Simulation summary

Calculations on the band of the Si-O stretch of OH bonded to Si (mixed with the motion of the slab's own bonds; one mode per cell) at the reacting site before the step O-MoCl4* + H2S → O-MoCl3(SH)* + HCl (earlier: MoCl5 binds at O-H and loses Cl as HCl) on α-cristobalite SiO2(101) with a single-silanol density of 4.9 nm⁻² (cell covering 1.6 square nanometres) with rev-vdW-DF2 (remark: not checked against measurements) yield a surface-normal component of the infrared intensity per cell of 14 km/mol.